Simulation summary

Crystal  Space group  System  Method  Remark  E_f [eV]
SrCo2Zn3  #191  neutral Co monovacancy (V_Co), 36-atom supercell, referenced to the pure elements  r²SCAN  -  -0.46
Cu9Zn2Ge  P4/mmm  neutral Ge-on-Cu antisite (site 3 of 4), 48-atom cell, from the pure elements  r²SCAN  -  0.52
NbMo2Pt  P42/mmc  neutral Mo vacancy, 32-atom cell, from the pure elements  r²SCAN  -  2.28
KNaSn2Cl6  #146  neutral Cl monovacancy (V_Cl) (site 2 of 2), 40-atom supercell, referenced to the pure elements  HSE06  doubtful: it includes the strain energy of another functional's geometry  3.25
NbPd14Zn  #123  neutral Pd monovacancy (V_Pd) (site 4 of 5), 32-atom supercell, referenced to the pure elements  vdW-DF3-opt2  doubtful: it includes the strain energy of another functional's geometry  1.36
In3Ga3P5As  #156  neutral P-on-Ga antisite (P_Ga) (site 2 of 3), 36-atom supercell, referenced to the pure elements  r²SCAN  -  2.76
Ag5Al7  Pm  neutral Al vacancy (site 1 of 5), 24-atom cell, Al-rich  optB88-vdW  doubtful: it includes the strain energy of another functional's geometry  0.35
V3C2  #167  neutral C monovacancy (v_C), in the vanadium-rich limit, using a cell of 40 atoms  MACE-MPA-0 (machine-learned potential)  -  0.25
Cd4Sn5GeO16  #2  neutral O monovacancy (V_O) (site 5 of 8), 26-atom supercell, referenced to the pure elements  r²SCAN  -  3.08
SrCa2Zn2Si2  #166  neutral Ca self-interstitial (Ca_i), 28-atom supercell, referenced to the pure elements  PBEsol  -  1.72
LaAlTa2O8  #8  neutral O monovacancy (V_O) (site 4 of 8), 48-atom supercell, referenced to the pure elements  PBEsol  -  6.76
CsKPdH2  #107  neutral K-on-Cs antisite (K_Cs), 25-atom supercell, referenced to the pure elements  HSE06  -  -0.09